Relaxed structures from a DFT study of these cases:
- a regular C-C bond with added N near the interface of SiO2 on the polar faces of 4H-SiC (model 4)
- a regular C-C bond near the interface of SiO2 on the polar faces of 4H-SiC (model 4)

They can include metastable forms and reference structures, such as a clean host or a free molecule. Learned potentials proposed many of the starting structures, and made any amorphous part.

A periodic cell (C92H8NO62Si118, net moment 1 μB), relaxed in r2SCAN:
281
Lattice="11.0972 0 0 -0.4268 11.089 0 -0.2095 -0.4619 25.8273" pbc="T T T"
C 8.887 4.116 0.641
C 10.214 9.21 0.555
C 1.648 0.388 0.709
C 9.741 1.118 0.717
C 6.713 1.911 0.683
C 0.764 3.324 0.71
C 7.178 9.958 0.683
C 4.182 10.66 0.739
C 3.771 2.569 0.828
C 5.924 4.709 0.809
C 2.95 5.527 0.778
C -0.04 6.273 0.76
C 8.049 7.025 0.787
C 5.074 7.73 0.823
C 2.185 8.555 0.763
Si 6.318 0.146 1.254
Si 0.354 1.603 1.344
Si 8.452 2.366 1.294
Si 10.596 4.563 1.341
Si 1.684 6.781 1.304
Si 9.773 7.514 1.307
Si 0.807 9.742 1.309
Si 8.922 10.454 1.257
Si 3.352 0.836 1.375
Si 2.482 3.811 1.356
Si 7.631 5.298 1.371
Si 4.648 6 1.362
Si 6.774 8.232 1.379
Si 5.448 3.05 1.515
Si 3.845 8.966 1.512
C 6.355 0.123 3.194
C 0.369 1.593 3.234
C 8.475 2.343 3.21
C 10.609 4.55 3.236
C 1.669 6.784 3.22
C 9.771 7.518 3.215
C 0.802 9.721 3.214
C 8.918 10.456 3.181
C 3.361 0.841 3.266
C 5.482 3.053 3.349
C 2.496 3.806 3.257
C 7.63 5.287 3.262
C 4.662 6.011 3.264
C 6.782 8.25 3.263
C 3.816 8.981 3.346
Si 9.756 1.099 3.839
Si -0.046 6.284 3.845
Si 10.19 9.233 3.846
Si 7.208 9.98 3.843
Si 1.649 0.359 3.868
Si 6.784 1.826 3.886
Si 3.765 2.567 3.914
Si 0.79 3.318 3.872
Si 8.91 4.055 3.872
Si 5.93 4.791 3.912
Si 2.939 5.535 3.867
Si 8.068 7.018 3.869
Si 5.091 7.737 3.912
Si 2.083 8.493 3.881
Si 4.236 10.722 3.895
C 9.759 1.098 5.74
C -0.05 6.276 5.739
C 10.191 9.237 5.738
C 7.207 9.979 5.742
C 1.655 0.363 5.759
C 6.785 1.83 5.777
C 3.783 2.571 5.79
C 0.796 3.312 5.761
C 8.913 4.048 5.76
C 5.931 4.79 5.787
C 2.939 5.533 5.756
C 8.063 7.013 5.756
C 5.081 7.747 5.784
C 2.08 8.495 5.763
C 4.231 10.72 5.778
Si 8.064 0.603 6.401
Si 5.075 1.348 6.425
Si 2.079 2.091 6.411
Si 10.191 2.818 6.399
Si 7.213 3.556 6.41
Si 4.217 4.297 6.404
Si 1.227 5.04 6.379
Si 9.341 5.776 6.38
Si 6.356 6.516 6.404
Si 3.365 7.257 6.392
Si 0.37 8.002 6.38
Si 8.484 8.744 6.376
Si 5.508 9.481 6.402
Si 2.515 10.223 6.391
Si 10.615 10.962 6.379
C -0.049 -0.121 8.272
C 8.065 0.603 8.299
C 5.078 1.343 8.329
C 2.09 2.1 8.309
C 10.196 2.817 8.306
C 7.216 3.554 8.306
C 4.223 4.291 8.293
C 1.228 5.039 8.266
C 9.335 5.774 8.271
C 6.346 6.515 8.285
C 3.364 7.254 8.28
C 0.369 8.003 8.272
C 8.48 8.743 8.268
C 5.507 9.479 8.301
C 2.518 10.224 8.28
Si 1.663 0.372 8.898
Si 9.765 1.09 8.937
Si 6.793 1.832 8.944
Si 0.803 3.33 8.934
Si 8.923 4.054 8.933
Si 5.929 4.787 8.911
Si 2.936 5.519 8.894
Si -0.054 6.265 8.881
Si 8.05 7.012 8.883
Si 5.069 7.751 8.913
Si 2.087 8.494 8.886
Si 10.185 9.247 8.884
Si 7.215 9.972 8.931
Si 4.222 10.697 8.939
Si 3.802 2.579 8.96
C 8.044 7.016 10.748
C 1.67 0.382 10.767
C 9.766 1.085 10.842
C 6.803 1.826 10.836
C 0.803 3.338 10.835
C 8.926 4.06 10.836
C 5.927 4.786 10.788
C 2.935 5.505 10.764
C -0.054 6.267 10.752
C 5.067 7.746 10.804
C 2.084 8.492 10.759
C 10.186 9.252 10.758
C 7.215 9.974 10.834
C 4.223 10.68 10.843
C 3.825 2.573 10.892
Si 1.66 6.756 11.342
Si 9.762 7.514 11.321
Si 0.381 1.601 11.425
Si 7.628 5.3 11.415
Si 4.63 6.009 11.389
Si 6.782 8.247 11.425
Si 0.804 9.743 11.352
Si 6.358 0.109 11.478
Si 3.374 0.832 11.45
Si 8.51 2.336 11.492
Si 5.561 3.072 11.482
Si 2.519 3.796 11.492
Si 10.623 4.585 11.495
Si 3.768 8.942 11.471
Si 8.92 10.441 11.508
C 9.745 7.52 13.135
N 5.859 3.159 13.209
C 1.657 6.763 13.174
C 0.788 9.758 13.189
C 0.381 1.609 13.284
C 7.61 5.339 13.295
C 4.611 5.966 13.256
C 6.783 8.251 13.318
C 6.337 0.141 13.385
C 3.341 0.677 13.361
C 8.543 2.343 13.413
C 2.423 3.879 13.405
C 3.754 8.867 13.434
C 10.593 4.638 13.488
C 8.92 10.411 13.533
Si 8.12 7.041 13.827
Si 1.593 0.321 13.892
Si 5.91 4.779 13.854
Si 2.879 5.597 13.881
Si -0.019 6.493 13.93
Si 5.113 7.646 13.918
Si 1.875 8.437 13.933
Si 10.323 9.087 13.942
Si 9.803 1.093 14.003
Si 6.815 1.892 13.968
Si 0.745 3.332 13.997
Si 8.86 4.132 14.009
Si 4.218 10.586 13.975
Si 7.141 9.948 14.063
C 3.61 1.813 14.175
C 3.289 3.058 14.348
C 0.359 8.015 15.164
H 3.641 3.54 15.251
O 8.454 6.994 15.442
O 1.433 0.411 15.533
O 5.698 4.854 15.484
O 2.809 5.639 15.519
O 5.403 7.455 15.534
O 10.017 1.159 15.646
O 6.888 1.993 15.6
O 0.739 3.041 15.635
O 8.623 4.351 15.639
O 4.234 10.5 15.609
O 6.787 9.861 15.697
Si 0.421 1.529 16.185
H 0.351 8.063 16.245
Si 8.486 5.745 16.483
Si 5.642 6.154 16.489
Si 5.458 10.172 16.619
Si 2.904 5.57 17.13
Si 6.684 1.873 17.199
O 7.069 5.982 17.287
O 9.815 5.747 17.389
O 6.191 0.382 17.516
O 4.361 6.244 17.487
O 5.492 2.895 17.564
O 1.464 6.179 17.576
O 0.559 1.457 17.769
O 4.91 9.173 17.794
O 3.16 4.14 17.858
O 7.976 2.02 18.189
Si -0.02 6.239 18.25
Si 4.428 3.458 18.632
O -0.387 7.783 18.599
Si 0.218 0.892 19.236
O 10.472 10.4 19.162
Si 4.573 9.635 19.325
O 3.916 -0.253 19.438
O 3.707 2.303 19.457
O 0.054 5.257 19.557
Si -0.035 8.973 19.637
O 5.344 4.333 19.67
O 10.093 1.809 19.792
Si 8.471 1.987 19.752
O 1.569 9.018 19.764
O 5.938 10.046 20.027
O 1.566 0.95 20.134
Si 3.187 0.983 20.179
O 2.26 6.483 20.25
O 4.02 8.391 20.211
O 7.888 3.399 20.345
Si 2.519 8.04 20.637
O 7.955 0.784 20.729
Si 6.411 3.907 20.831
Si 1.089 5.468 20.765
O 8.239 9.284 20.941
O 10.572 8.514 21.113
Si 7.063 10.37 21.095
O 1.813 4.164 21.406
O 5.792 2.61 21.57
O 3.644 1.093 21.743
O 8.574 6.758 21.723
Si 9.143 8.272 21.806
O 6.532 5.153 21.854
O 0.393 6.188 22.038
O 2.135 8.228 22.216
Si 4.57 2.169 22.509
O 6.558 10.093 22.616
Si 7.483 6.108 22.738
Si 2.447 4.38 22.903
O 3.789 3.518 22.954
Si 1.386 7.033 23.038
O 2.612 5.961 23.305
O 6.633 7.384 23.366
O 9.176 8.57 23.414
Si 6.249 8.952 23.733
O 5.208 1.544 23.871
O 8.227 5.171 23.878
O 4.641 9.035 23.946
O 7.656 2.545 24.044
O 2.97 -0.344 24.141
O 0.998 1.434 24.108
O 10.123 3.257 24.09
O 1.473 3.932 24.087
O -0.022 10.063 24.075
O 0.324 7.471 24.181
Si 10.369 8.685 24.518
Si 8.651 3.731 24.573
Si 1.474 0.005 24.68
Si 0.474 2.848 24.691
Si 6.272 2.272 24.855
Si 3.467 9.625 24.874
O 7.042 9.461 25.056
O 5.744 3.833 25.217
O 2.455 8.327 25.199
H 9.539 0.666 25.444
H 2.777 5.074 25.515
H -0.252 5.793 25.493
H 7.801 6.562 25.523
H 3.626 2.119 25.562
H 4.805 7.273 25.558

A periodic cell (C92H8NO62Si118, charge -1), relaxed in r2SCAN:
281
Lattice="11.0972 0 0 -0.4268 11.089 0 -0.2095 -0.4619 25.8273" pbc="T T T"
C 10.214 9.213 0.547
C 8.887 4.118 0.639
C 1.648 0.391 0.703
C 9.74 1.121 0.712
C 6.714 1.915 0.678
C 0.764 3.328 0.704
C 7.179 9.959 0.687
C 4.184 10.664 0.735
C 3.771 2.573 0.822
C 5.923 4.714 0.803
C 2.949 5.532 0.771
C -0.042 6.277 0.754
C 8.047 7.03 0.784
C 5.074 7.735 0.821
C 2.186 8.559 0.757
Si 6.318 0.15 1.254
Si 0.353 1.606 1.34
Si 8.452 2.37 1.294
Si 10.596 4.567 1.338
Si 1.682 6.786 1.3
Si 9.771 7.519 1.305
Si 0.807 9.745 1.305
Si 8.923 10.457 1.258
Si 3.352 0.84 1.372
Si 2.482 3.816 1.352
Si 7.629 5.303 1.368
Si 4.646 6.005 1.36
Si 6.773 8.235 1.384
Si 5.447 3.055 1.511
Si 3.844 8.97 1.51
C 6.352 0.128 3.191
C 0.366 1.598 3.227
C 8.473 2.348 3.205
C 2.493 3.812 3.248
C 10.605 4.557 3.229
C 1.665 6.79 3.212
C 9.766 7.524 3.211
C 0.798 9.725 3.207
C 8.915 10.461 3.178
C 3.358 0.846 3.259
C 5.48 3.059 3.342
C 7.626 5.294 3.255
C 4.658 6.017 3.258
C 6.779 8.255 3.263
C 3.813 8.986 3.342
Si 9.753 1.103 3.839
Si -0.051 6.291 3.845
Si 10.187 9.239 3.848
Si 7.206 9.985 3.847
Si 1.645 0.363 3.864
Si 6.782 1.833 3.885
Si 3.762 2.573 3.909
Si 0.785 3.324 3.867
Si 8.905 4.062 3.87
Si 5.927 4.798 3.91
Si 2.934 5.542 3.863
Si 8.064 7.024 3.873
Si 5.088 7.742 3.914
Si 2.078 8.499 3.88
Si 4.232 10.727 3.894
C 1.647 0.367 5.748
C 9.753 1.103 5.734
C 0.786 3.321 5.747
C 2.931 5.544 5.745
C -0.058 6.285 5.733
C 10.185 9.244 5.737
C 7.203 9.985 5.742
C 6.781 1.837 5.77
C 3.777 2.578 5.777
C 8.904 4.057 5.753
C 5.926 4.799 5.779
C 8.057 7.02 5.757
C 5.077 7.754 5.781
C 2.072 8.505 5.756
C 4.226 10.725 5.771
Si 8.057 0.61 6.405
Si 5.071 1.354 6.418
Si 2.068 2.097 6.397
Si 10.179 2.825 6.393
Si 7.205 3.563 6.411
Si 4.21 4.308 6.394
Si 1.219 5.049 6.374
Si 9.335 5.783 6.385
Si 6.349 6.521 6.411
Si 3.358 7.269 6.389
Si 0.365 8.01 6.384
Si 8.479 8.75 6.385
Si 5.503 9.488 6.406
Si 2.51 10.232 6.392
Si 10.61 10.969 6.384
C -0.055 -0.112 8.276
C 8.055 0.609 8.299
C 5.07 1.352 8.308
C 2.071 2.108 8.277
C 10.174 2.823 8.286
C 7.203 3.562 8.304
C 4.211 4.305 8.269
C 1.217 5.049 8.251
C 9.327 5.781 8.272
C 6.336 6.519 8.291
C 3.357 7.272 8.266
C 0.363 8.012 8.272
C 8.477 8.748 8.276
C 5.502 9.487 8.3
C 2.513 10.236 8.277
Si 1.662 0.389 8.904
Si 9.756 1.1 8.941
Si 6.778 1.84 8.948
Si 3.78 2.59 8.923
Si 0.781 3.336 8.913
Si 8.912 4.061 8.937
Si 5.909 4.786 8.921
Si 2.929 5.538 8.881
Si -0.059 6.272 8.89
Si 8.042 7.014 8.897
Si 5.059 7.761 8.92
Si 2.081 8.508 8.892
Si 10.184 9.255 8.899
Si 7.21 9.978 8.939
Si 4.218 10.713 8.942
C 2.929 5.535 10.725
C 1.675 0.405 10.772
C 9.753 1.095 10.843
C 6.781 1.837 10.84
C 3.772 2.595 10.794
C 0.765 3.343 10.78
C 8.91 4.069 10.835
C 5.899 4.774 10.803
C -0.059 6.276 10.757
C 8.034 7.011 10.761
C 5.057 7.759 10.806
C 2.078 8.511 10.759
C 10.191 9.263 10.773
C 7.216 9.976 10.837
C 4.222 10.704 10.84
Si 9.759 7.52 11.335
Si 0.377 1.626 11.418
Si 7.596 5.284 11.424
Si 4.606 6.018 11.395
Si 1.66 6.767 11.356
Si 6.773 8.249 11.431
Si 0.818 9.773 11.371
Si 6.362 0.11 11.488
Si 3.388 0.891 11.452
Si 8.49 2.348 11.49
Si 5.458 3.041 11.465
Si 2.466 3.835 11.458
Si 10.618 4.589 11.508
Si 3.759 8.969 11.472
Si 8.921 10.452 11.518
C 9.733 7.541 13.149
C 2.343 3.938 13.224
C 1.66 6.805 13.186
C 0.852 9.856 13.211
C 0.376 1.646 13.27
C 7.526 5.274 13.306
C 4.573 6.009 13.261
C 6.776 8.238 13.322
C 6.38 0.094 13.396
C 3.491 0.934 13.37
C 8.507 2.358 13.408
C 5.405 2.936 13.39
C 3.745 8.931 13.427
C 10.561 4.65 13.505
C 8.933 10.428 13.541
Si 2.849 5.511 13.841
Si 8.09 7.012 13.82
Si 1.704 0.47 13.894
Si 0.818 3.371 13.945
Si 5.775 4.75 13.901
Si -0.015 6.511 13.93
Si 5.082 7.677 13.915
Si 1.886 8.474 13.934
Si 10.355 9.135 13.939
Si 9.819 1.121 14
Si 6.822 1.824 14.018
Si 8.833 4.132 14.025
Si 4.228 10.653 13.977
C 4.18 2.17 14.053
Si 7.167 9.922 14.07
C 0.368 8.05 15.163
N 3.945 2.281 15.301
O 8.421 6.977 15.435
O 1.479 0.476 15.53
O 5.621 4.895 15.539
O 2.795 5.527 15.494
O 5.366 7.504 15.539
O 10.055 1.219 15.638
O 0.808 3.089 15.603
O 4.266 10.482 15.61
O 7.004 1.901 15.652
H 4.489 3.034 15.711
O 8.566 4.346 15.661
O 6.825 9.849 15.713
Si 0.469 1.596 16.163
H 0.347 8.112 16.244
Si 8.432 5.746 16.491
Si 5.586 6.215 16.508
Si 5.483 10.152 16.618
Si 2.888 5.507 17.091
Si 6.759 1.814 17.239
O 7.02 6.029 17.301
O 9.755 5.75 17.415
O 4.286 6.289 17.482
O 6.202 0.346 17.553
O 5.634 2.901 17.636
O 1.433 6.084 17.556
O 0.557 1.509 17.76
O 4.951 9.144 17.802
O 3.232 4.11 17.854
O 8.056 1.93 18.224
Si -0.04 6.216 18.229
Si 4.493 3.446 18.636
O -0.356 7.777 18.571
O 10.507 10.406 19.133
Si 0.253 0.903 19.213
Si 4.594 9.62 19.318
O 3.925 -0.279 19.417
O 3.783 2.284 19.461
O 0.024 5.263 19.564
Si -0.016 8.971 19.605
O 5.365 4.345 19.698
O 10.142 1.797 19.843
Si 8.521 1.96 19.786
O 1.586 9.014 19.755
O 1.605 0.953 20.106
O 5.93 10.067 20.057
Si 3.224 0.968 20.157
O 2.252 6.477 20.24
O 4.036 8.378 20.211
O 7.912 3.377 20.348
Si 2.531 8.032 20.624
O 7.999 0.769 20.776
Si 6.438 3.894 20.837
Si 1.076 5.47 20.754
O 8.229 9.255 20.928
O 10.576 8.513 21.08
Si 7.075 10.361 21.108
O 1.798 4.163 21.394
O 5.819 2.597 21.579
O 3.671 1.069 21.729
O 8.593 6.745 21.722
Si 9.157 8.261 21.788
O 6.561 5.133 21.87
O 0.392 6.19 22.036
O 2.145 8.222 22.206
Si 4.581 2.157 22.495
O 6.581 10.085 22.631
Si 7.503 6.103 22.742
O 3.786 3.506 22.923
Si 2.446 4.372 22.885
Si 1.394 7.03 23.028
O 2.617 5.953 23.291
O 6.645 7.376 23.365
O 9.192 8.568 23.395
Si 6.26 8.942 23.738
O 5.207 1.546 23.871
O 8.248 5.176 23.888
O 4.65 9.033 23.946
O 7.656 2.551 24.042
O 2.975 -0.346 24.136
O 1.003 1.434 24.103
O 10.126 3.252 24.087
O 1.48 3.927 24.077
O -0.016 10.063 24.069
O 0.336 7.472 24.176
Si 10.376 8.684 24.51
Si 8.658 3.73 24.576
Si 1.479 0.005 24.676
Si 0.479 2.847 24.687
Si 6.272 2.277 24.852
Si 3.473 9.625 24.871
O 7.052 9.445 25.061
O 5.741 3.837 25.21
O 2.461 8.328 25.194
H 9.536 0.668 25.439
H 2.777 5.079 25.508
H -0.255 5.799 25.487
H 7.796 6.572 25.521
H 3.626 2.123 25.555
H 4.808 7.278 25.556

A periodic cell (C92H8NO62Si118, charge +3), relaxed in r2SCAN:
281
Lattice="11.0972 0 0 -0.4268 11.089 0 -0.2095 -0.4619 25.8273" pbc="T T T"
C 10.207 9.208 0.547
C 8.876 4.118 0.635
C 1.636 0.388 0.698
C 9.728 1.121 0.706
C 6.705 1.916 0.682
C 0.751 3.326 0.698
C 2.177 8.559 0.747
C 7.17 9.956 0.669
C 4.174 10.665 0.731
C 3.758 2.573 0.814
C 5.913 4.709 0.79
C 2.937 5.533 0.765
C -0.056 6.276 0.75
C 8.036 7.031 0.779
C 5.061 7.734 0.816
Si 6.305 0.156 1.244
Si 8.913 10.46 1.245
Si 0.34 1.608 1.327
Si 8.442 2.374 1.285
Si 2.463 3.817 1.337
Si 10.581 4.567 1.326
Si 4.631 6.008 1.349
Si 1.665 6.789 1.289
Si 9.758 7.522 1.298
Si 0.789 9.749 1.3
Si 3.335 0.842 1.359
Si 7.62 5.306 1.357
Si 6.758 8.238 1.374
Si 5.431 3.054 1.501
Si 3.833 8.976 1.504
C 6.34 0.129 3.187
C 0.352 1.599 3.223
C 8.461 2.351 3.203
C 2.478 3.814 3.243
C 10.59 4.56 3.225
C 1.649 6.793 3.208
C 9.752 7.524 3.211
C 0.784 9.724 3.205
C 8.901 10.463 3.175
C 3.343 0.847 3.254
C 5.465 3.061 3.339
C 7.612 5.297 3.252
C 4.644 6.018 3.254
C 6.764 8.258 3.261
C 3.798 8.987 3.34
Si 1.631 0.36 3.848
Si 9.74 1.105 3.826
Si 0.77 3.326 3.849
Si 2.92 5.542 3.847
Si -0.064 6.291 3.834
Si 10.173 9.237 3.837
Si 7.193 9.986 3.836
Si 6.772 1.834 3.867
Si 3.748 2.574 3.892
Si 8.894 4.063 3.857
Si 5.916 4.799 3.895
Si 8.052 7.024 3.862
Si 5.076 7.741 3.902
Si 2.065 8.497 3.871
Si 4.219 10.726 3.879
C 1.629 0.364 5.743
C 9.736 1.107 5.736
C 0.767 3.327 5.742
C 2.914 5.549 5.742
C -0.072 6.288 5.738
C 10.168 9.245 5.739
C 7.186 9.989 5.745
C 6.767 1.843 5.764
C 3.758 2.581 5.775
C 8.89 4.063 5.755
C 5.912 4.805 5.776
C 8.041 7.024 5.76
C 5.06 7.758 5.784
C 2.057 8.505 5.761
C 4.209 10.726 5.768
Si 8.04 0.614 6.387
Si 5.059 1.354 6.385
Si 2.04 2.095 6.36
Si 10.164 2.829 6.377
Si 7.192 3.569 6.389
Si 4.195 4.316 6.364
Si 1.205 5.052 6.358
Si 9.321 5.788 6.374
Si 6.335 6.529 6.395
Si 3.343 7.271 6.379
Si 0.349 8.012 6.375
Si 8.461 8.754 6.374
Si 5.486 9.491 6.393
Si 2.493 10.232 6.375
Si 10.589 10.969 6.364
C 2.033 2.103 8.25
C 11.012 -0.112 8.272
C 8.033 0.617 8.301
C 5.057 1.353 8.291
C 10.158 2.829 8.297
C 7.191 3.573 8.3
C 4.198 4.313 8.255
C 1.207 5.053 8.26
C 9.314 5.79 8.28
C 6.321 6.534 8.294
C 3.342 7.272 8.281
C 0.347 8.016 8.281
C 8.453 8.757 8.28
C 5.481 9.493 8.311
C 2.493 10.237 8.283
Si 3.745 2.584 8.811
Si 1.626 0.382 8.86
Si 9.731 1.104 8.924
Si 6.763 1.853 8.911
Si 0.764 3.34 8.883
Si 8.898 4.072 8.923
Si 5.901 4.804 8.877
Si 2.919 5.539 8.861
Si -0.072 6.28 8.88
Si 8.029 7.027 8.886
Si 5.042 7.769 8.917
Si 2.063 8.506 8.887
Si 10.159 9.257 8.885
Si 7.189 9.988 8.932
Si 4.2 10.719 8.915
C 3.72 2.574 10.678
C 1.622 0.392 10.755
C 9.717 1.104 10.845
C 6.759 1.866 10.848
C 0.753 3.347 10.813
C 8.904 4.08 10.85
C 5.896 4.8 10.793
C 2.931 5.528 10.761
C -0.061 6.28 10.769
C 8.02 7.028 10.768
C 5.038 7.773 10.831
C 2.067 8.505 10.78
C 10.163 9.266 10.774
C 7.184 10 10.852
C 4.203 10.722 10.864
Si 3.322 0.87 11.325
Si 5.396 3.067 11.285
Si 2.476 3.809 11.307
Si 9.75 7.525 11.33
Si 0.332 1.609 11.404
Si 7.605 5.307 11.411
Si 4.626 6.035 11.407
Si 1.653 6.764 11.367
Si 6.759 8.268 11.434
Si 0.783 9.749 11.357
Si 6.346 0.151 11.495
Si 8.474 2.369 11.494
Si 10.602 4.603 11.498
Si 3.742 8.987 11.487
Si 8.896 10.454 11.513
C 4.842 2.894 13.09
C 1.724 6.693 13.22
C 9.772 7.522 13.152
C 0.833 9.79 13.204
C 0.328 1.603 13.264
C 2.53 3.614 13.332
C 7.623 5.321 13.306
C 4.641 6 13.304
C 6.773 8.263 13.333
C 6.359 0.196 13.421
C 3.292 1.037 13.393
C 8.533 2.395 13.434
C 3.47 2.496 13.396
C 10.646 4.631 13.529
C 3.733 9.014 13.469
C 8.912 10.418 13.554
Si 8.133 7.072 13.836
Si 1.577 0.384 13.894
Si 2.956 5.465 13.898
Si 9.805 1.091 14.021
Si 0.764 3.266 13.997
Si 0.018 6.494 13.966
Si 5.082 7.758 13.963
Si 1.902 8.437 13.959
Si 10.346 9.105 13.964
Si 4.21 10.784 14.016
Si 8.892 4.163 14.081
Si 5.991 5.007 14.069
Si 7.144 9.94 14.095
Si 7.023 1.761 14.209
N 5.684 3.111 14.179
H 5.217 3.025 15.095
C 0.385 8.026 15.176
O 8.423 7.035 15.446
O 1.469 0.429 15.534
O 2.874 5.364 15.511
O 10.057 1.195 15.646
O 0.855 3.007 15.623
O 5.312 7.629 15.586
O 8.538 4.425 15.683
O 5.749 5.114 15.654
O 6.76 9.874 15.707
O 4.266 10.725 15.65
O 7.251 1.765 15.791
Si 0.455 1.527 16.228
H 0.384 8.078 16.258
Si 8.442 5.838 16.553
Si 5.61 6.418 16.648
Si 5.453 10.199 16.665
Si 2.919 5.489 17.141
Si 6.836 1.781 17.365
O 9.794 5.776 17.403
O 7.065 6.233 17.394
O 5.603 2.829 17.46
O 1.443 6.042 17.502
O 4.253 6.372 17.518
O 6.271 0.318 17.649
O 0.546 1.47 17.801
O 3.316 4.096 17.849
O 4.893 9.151 17.777
Si -0.002 6.212 18.255
O 8.071 1.998 18.361
Si 4.575 3.391 18.605
O -0.29 7.778 18.558
O -0.566 10.385 19.172
Si 0.277 0.871 19.285
Si 4.613 9.585 19.349
O 3.967 -0.303 19.442
O 3.86 2.234 19.419
O 5.533 4.26 19.594
O 0.056 5.234 19.555
Si 0.018 8.95 19.639
O 1.618 9.016 19.784
O 10.186 1.773 19.924
Si 8.572 1.966 19.926
O 5.998 9.99 20.009
O 1.657 0.952 20.109
Si 3.272 0.953 20.172
O 2.25 6.466 20.22
O 4.06 8.335 20.22
O 8.009 3.387 20.498
Si 2.549 8.009 20.645
O 7.989 0.752 20.825
Si 1.097 5.443 20.767
Si 6.493 3.881 20.869
O 8.284 9.267 20.943
O -0.502 8.447 21.087
Si 7.092 10.325 21.114
O 1.839 4.145 21.394
O 5.827 2.593 21.569
O 3.696 1.07 21.736
O 8.566 6.732 21.712
Si 9.167 8.231 21.795
O 6.518 5.146 21.866
O 0.406 6.153 22.046
O 2.158 8.192 22.221
Si 4.602 2.156 22.506
O 6.552 10.048 22.614
Si 7.479 6.101 22.741
O 3.819 3.504 22.939
Si 2.472 4.356 22.895
Si 1.4 7.001 23.041
O 2.629 5.935 23.311
O 6.628 7.362 23.385
O 9.189 8.529 23.404
Si 6.24 8.924 23.734
O 5.219 1.528 23.876
O 8.222 5.173 23.887
O 7.661 2.542 24.044
O 4.634 9.018 23.954
O 2.965 -0.338 24.133
O 0.958 1.416 24.096
O 10.126 3.279 24.08
O 1.506 3.897 24.082
O -0.015 10.036 24.062
O 0.339 7.444 24.187
Si 10.379 8.658 24.502
Si 8.652 3.735 24.56
Si 1.461 -0.003 24.659
Si 0.47 2.843 24.67
Si 6.276 2.27 24.847
Si 3.46 9.63 24.859
O 7.033 9.456 25.055
O 5.742 3.833 25.21
O 2.442 8.334 25.199
H 9.524 0.668 25.433
H 3.617 2.123 25.548
H 2.762 5.083 25.501
H -0.269 5.798 25.483
H 7.788 6.57 25.515
H 4.793 7.28 25.551
